DFT results

Formula, Space group, System, Functional, Remark, γ_surf [J m⁻²], observed
Si5CGe4, R3m, "(11-20) surface, 7.5 Å film", DFT-r2SCAN, doubtful: it includes the strain energy of another functional's geometry, 0.94, -
Ta2NbGe6(001) surface, C222, 6.8-Å-thick slab, DFT-PBEsol, -, 2.11, -
hexagonal CrSi2(0001) surface, -, 6.4-Å-thick slab, DFT-PBEsol, doubtful: it includes the strain energy of another functional's geometry, 2.16, -
AlGaAs2, P3m1, "(11-20) surface, 16.0 Å film", PET-MAD-S 1.6 (machine-learned potential), -, 0.69, -
low quartz (SiO2), -, "(0001) slab, 9.1-Å-thick slab", DFT-PBE, doubtful: it includes the strain energy of another functional's geometry, 2.22, "SiO2 (quartz, P3121): mean surface energy 0.78 J/m² (powder)"
TaN(11-20) surface, P-6m2, 5.8-Å-thick slab, DFT-r2SCAN, doubtful: it includes the strain energy of another functional's geometry, 3.42, -
B5N2P3, Imm2, "(010) surface, 22.2 Å film", DFT-PBE, -, 1.65, -
D019 Ni3Sn(0001) surface, -, 4.3-Å-thick slab, SevenNet-l3i5 (machine-learned potential), -, 1.21, -